Simulation summary

formula & space group & functional & remark & result \\
\hline
monoclinic Ag$_{2}$CO$_{3}$ & - & r²SCAN & - & elastic tensor component C$_{44}$ 27.0 GPa; elastic tensor component C$_{55}$ 24.2 GPa; elastic tensor component C$_{66}$ 7.8 GPa; elastic tensor component C$_{15}$ 14.1 GPa; elastic tensor component C$_{25}$ 28.5 GPa; elastic tensor component C$_{35}$ 35.5 GPa \\
Mn$_{8}$MoNb$_{3}$ & P1 & r²SCAN & - & elastic tensor component C$_{24}$ 1.7 GPa; elastic tensor component C$_{25}$ 1.9 GPa; elastic tensor component C$_{26}$ 0.4 GPa; elastic tensor component C$_{34}$ -4.8 GPa; elastic tensor component C$_{35}$ -0.7 GPa; elastic tensor component C$_{36}$ -4.0 GPa \\
CrMgF$_{5}$ & C2/c & r²SCAN+U & elastically unstable & elastic tensor component C$_{44}$ -8.6 GPa; elastic tensor component C$_{55}$ 72.8 GPa; elastic tensor component C$_{66}$ 14.1 GPa; elastic tensor component C$_{15}$ 61.8 GPa; elastic tensor component C$_{25}$ -18.7 GPa; elastic tensor component C$_{35}$ -14.7 GPa \\
Sc6C3S2 & C2/m & r²SCAN & - & elastic tensor component C$_{46}$ 9.0 GPa \\
wurtzite InAs & P6$_{3}$mc & r²SCAN+rVV10 & - & elastic tensor component C$_{11}$ 100 GPa; elastic tensor component C$_{12}$ 45.1 GPa; elastic tensor component C$_{13}$ 32.6 GPa; elastic tensor component C$_{33}$ 118 GPa; elastic tensor component C$_{44}$ 23.0 GPa \\
IrRh$_{4}$Ni$_{5}$ & C2/m & r²SCAN & - & elastic tensor component C$_{44}$ 147 GPa; elastic tensor component C$_{55}$ 85.7 GPa; elastic tensor component C$_{66}$ 149 GPa; elastic tensor component C$_{15}$ 21.2 GPa; elastic tensor component C$_{25}$ 0.8 GPa; elastic tensor component C$_{35}$ -30.7 GPa \\
CsTlF3 & Fm-3m & r²SCAN & - & elastic tensor component C$_{11}$ 71.1 GPa; elastic tensor component C$_{12}$ 18.7 GPa; elastic tensor component C$_{44}$ 6.8 GPa \\
AlGe & Cmc2$_{1}$ & r²SCAN & - & elastic tensor component C$_{11}$ 127 GPa; elastic tensor component C$_{12}$ 18.3 GPa; elastic tensor component C$_{13}$ 14.6 GPa; elastic tensor component C$_{22}$ 160 GPa; elastic tensor component C$_{23}$ 51.0 GPa; elastic tensor component C$_{33}$ 164 GPa \\